DFT results

We ran RPBE on the isolated Zr adatom on Ir(111) at an A step (square microfacet) and found that its total-energy difference, adatom at the base of the step minus adatom on the terrace is -1.232 eV. When F migration by the vacancy mechanism in ZrSiO4 (I41/amd) (path: the lowest for long-range travel, on O's site, paired with a vacancy of O, charge +1) is calculated with DD-r2SCAN (remark: a rival form or path lies close; not checked against measurements), the ΔV_m (> 0 if the migration barrier rises under compression) is 1.0 Å³, the strain derivative of the migration barrier for biaxial strain in the (001) plane (tensile positive) is -23 meV/%, the (∂E_m/∂ε)_min over orientations, uniaxial stress along [100], tension positive is -81 meV/% and the max. dE_m/dε over orientations (uniaxial stress ∥ [100], tensile ε > 0) is 59 meV/%. When a single Ag adatom on uncoated RuO₂(110) is calculated with transition-state theory on r2SCAN+rVV10 with rev-vdW-DF2's prefactor (remark: this method missed its lab check on barriers; the slab's magnetism may be an artefact), the site-to-site jump frequency per path along the easiest direction at 25 °C is 1.1e+11 s⁻¹. We ran DFT-r2SCAN on the V_Ta–N complex in TaSi₂ (tantalum disilicide) (P6₂22) (N adjacent to 4 Si) and found that its d_min(N-Si) is 1.82 Å and its d(N–V_Ta) with the vacancy at the nearest ideal Ta site is 1.29 Å. We ran optB88-vdW//rev-vdW-DF2 on SiCl3N(CH3)2 adsorbed on Si-terminated HfSi(210) (axes b < c < a) (remark: the same calculation in rev-vdW-DF2 missed its lab check on binding energies) and found that its Gibbs adsorption energy within the harmonic approximation at 200 °C and 10 Pa is 0.42 eV, its Gibbs adsorption energy within the harmonic approximation at 300 °C and 10 Pa is 0.71 eV and its Gibbs adsorption energy within the harmonic approximation at 400 °C and 10 Pa is 1.00 eV. We ran PBEsol on r2SCAN geometries on an extra Ti atom in FSG dielectric (SiOF) (7% F) (for q = 0, averaged over cells with only the lowest-energy site of each counted) (remark: not checked against measurements; the glass is a bond-switching model) and found that its dissolution energy relative to bulk Ti is 2.69 eV and its formation energy with μ_Ti set to the energy of an isolated Ti atom is -3.13 eV. When the reaction Pt(CH3)3(Cp)* → Pt(CH3)2(Cp)* + CH3* on Si-terminated PtSi(011) (axes b < a < c) precovered with 15.8 Si per nm² (1.58 nm² cell) is calculated with RPBE//rev-vdW-DF2 (remark: the surface itself rearranges; the search may have missed a lower arrangement of the layer), the E_a,app (from the gas-phase reactant) is 1.00 eV. We ran HSE06 ΔSCF on r2SCAN geometries on the metal atom (of those within 4 Å) whose 1s level changes most at interstitial H (charge +1) in a-InGaZnO (In:Ga:Zn = 1:1:2) (remark: not checked against measurements; a learned potential made the glass; some sites include a lasting rearrangement of the glass) and found that its 1σ spread of the Ga 2p core-level binding-energy shift over 11 sites where that atom is Ga is 0.21 eV, its 1σ spread of the In 3d core-level binding-energy shift over 6 sites where that atom is In is 0.25 eV and its 1σ spread of the Zn 2p core-level binding-energy shift over 17 sites where that atom is Zn is 0.30 eV. We ran r2SCAN+rVV10 on a 3-atom Ag cluster on hydroxylated monoclinic HfO2(-111), with 2.3 terminal OH and 2.3 bridging OH per nm² (lowest heaped or upright form) and found that its shortest intracluster Ag–Ag distance is 2.58 Å, its nearest-neighbour distance to surface O is 2.27 Å, its net atomic charge summed over the cluster, Bader method is 0.07 e, its Σm_Hirshfeld over the cluster atoms (spin only) is 0.7 Bohr magnetons and its E_adh (vs. isolated cluster at its as-adsorbed geometry, positive if bound) is 2.07 eV. We ran DFT-r2SCAN on an O atom (bonded to 1 In and 3 Ga; 3.06 Å from the defect) at an O vacancy holding one H (charge +1; as H on metal; the missing O was bonded to 2 In and 1 Ga; nearest metals Ga at 1.7 Å, In at 2.1 Å, In at 2.3 Å, Ga at 3.4 Å and Ga at 3.5 Å) in amorphous In-Ga-O with In:Ga = 1:2 (remark: not checked against measurements; a learned potential made the glass; without the cell's charged background, about 0.2 eV higher per unit of positive charge; with the core hole its sign may differ) and found that its initial-state O 1s core-level shift (CLS) from the mean O binding energy in the defect-free film is 0.47 eV and its O 1s binding energy shift in the initial-state approximation, relative to the same atom without the defect is 0.21 eV. When Zn_Ta at a ⟨100⟩-type edge dislocation in Ta (tantalum metal) (Im3̄m) (b = ⟨100⟩, ξ ∥ ⟨011⟩, (011) glide plane, defect repeated periodically every 9.3 Å along the line) is calculated with DFT-PBEsol, the Zn nearest-neighbour distance in bulk is 2.85 Å and the Löwdin partial charge of Zn in bulk material is 1.12 e. When V_Ga–Sn_Ga in monoclinic gallium(III) oxide (charge -1, spin 1/2, on the Ga site with 4 O at a mean 1.84 Å and the Ga site with 4 O at a mean 1.84 Å, about Cs symmetry, nucleus: Ga with 4 O at 1.83 to 1.86 Å, 4.28 Å from the atom with the most spin) is calculated with DFT-HSE06 (remark: this charge is never the stable one; the isotropic part lacks core polarization), the A_iso(⁶⁹Ga) is -4.43 MHz and the b(⁶⁹Ga) (axial hf term, A∥ = a + 2b) is 0.29 MHz. We ran DD-r2SCAN on Mg_B–Mg_B in c-boron nitride (lowest formation energy configuration for each q) (remark: not checked against measurements) and found that its lowest diagonal component of the elastic dipole tensor in its principal axes, for charge state -1 and a Fermi level at the valence band edge (positive if it swells the crystal) is 37.4 eV, its intermediate principal value of the elastic dipole tensor (positive = expansive) for charge state -1, Fermi level at the VBM is 57.4 eV and its largest principal value of the elastic dipole tensor in charge state -1 with the Fermi level at the VBM (positive for lattice expansion) is 59.4 eV. When Si on C's site at the 30° Shockley partial in C (Fd-3m) (Burgers vector 1/6⟨112⟩, line along ⟨110⟩, glide plane (111), core structure: glide set, with its core atoms paired along the line, one defect per 10.1 Å of line) is calculated with HSE06 on r2SCAN geometries (remark: the same calculation in r2SCAN missed its lab check in Si), the segregation energy to the dislocation with E_F at VBM + 0.07 eV, sign chosen so that positive means attraction is 1.78 eV and the segregation energy to the dislocation with E_F at VBM + 5.13 eV, sign chosen so that positive means attraction is 4.11 eV. When the dissociation of adsorbed SiFI into adsorbed SiF and I on the Si/Ti-terminated Ti₅Si₃(0001) surface is calculated with RPBE//rev-vdW-DF2 (remark: not checked against measurements; the program warned about an electronic state), the reaction energy relative to isolated adsorbed species, without coadsorbate interactions is -0.87 eV. When an N-vacancy–H complex near the interface of h-BN on a single MoS₂ layer (1.8 Å into the h-BN from interface 1) is calculated with HSE06+D3(BJ) (remark: one site in one model; a metastable level; includes a wider rearrangement of the stack; its depth differs with its charge; this method missed its lab check), the E_t − E_V (+2/+1, ML MoS₂) is 1.29 eV and the E_t − E_V (+1/0, ML MoS₂) is 0.50 eV.